Calculated properties

Compound  Symmetry  System  Method  Result
α-quartz SiO2  P3221  P on Si's site next to interstitial H, charge 0, C1 symmetry, local vibrational mode: the highest of 6, mainly a stretch of P-H  r2SCAN  fractional contribution of the defect's hydrogen atom to the kinetic energy of the mode 0.97; fractional contribution of the defect's phosphorus atom to the kinetic energy of the mode 0.03; tilt of the defect H atom's oscillation direction away from the c-axis 69 deg
diamond cubic elemental silicon  Fd-3m, #227  interstitial Li next to interstitial O, charge +1, Cs symmetry, local vibrational mode: the 2nd highest of 4  r2SCAN  higher of the kinetic energy distribution (KED) fractions for the 2 silicon atoms 1.65 Å from the defect's oxygen 0.44; mode KE fraction on one Si at 1.65 Å from defect O (lower of 2 values) 0.39; fractional contribution of the defect's lithium atom to the kinetic energy of the mode 0.10